Computed values

r2SCAN+U+rVV10 gives Mn₃W₂Br₁₂ (#12) an energy above the lowest-energy combination of other phases of 26 meV atom⁻¹.

r2SCAN gives magnesium nickel hydride (#44) an E_f of -0.26 eV/atom.

HSE06 predicts that Ra₂CuAlS₄ (#70) has a net magnetization of 0.00 Bohr magnetons per atom.

PBEsol+DMFT at 600 K with a fixed double counting, paramagnetic predicts that MnBe2 (Fd-3m) (double counting: fixed, kelvin: 600) has a charge gap of the paramagnetic DMFT solution of 0.0 eV, a m*/m_DFT from DMFT of 2.2, a Sommerfeld coefficient γ per formula unit from DMFT of 12.6 mJ/(mol K²), a largest screened local moment along one axis from paramagnetic DMFT of 1.0 Bohr magnetons and a maximum instantaneous local moment along a single axis (DMFT) of 2.19 Bohr magnetons.

HSE06 gives Ba₂MnUO₆ (#225) an electronic band gap at the HSE06 level of 2.18 eV.

r2SCAN+rVV10 gives lead hafnate (#62) a net magnetization of 0.00 Bohr magnetons per atom.

r2SCAN+U predicts that Ca7Co3O10 (P1) has a largest local moment of 2.60 Bohr magnetons, a net magnetization of 0.14 T and a min(E_non-FM) − EFM of -10 meV per magnetic atom.

r2SCAN predicts that NaBiGa₂O₆ (#146) has a mass density of 6.86 g/cc, an energy above the lowest-energy combination of other phases of 75 meV atom⁻¹ and an atomization energy per atom of 4.22 eV/atom.